Simulation summary

* gallium(II) sulfide, two-dimensional (2D) nanosheet, cell parameters taken from GaSe: HSE06@PBE calculated E_gap 2.07 eV
* Sc2O2Te (space group I4/mmm, tetragonal): PBE average volume per atom 16.4 A^3/atom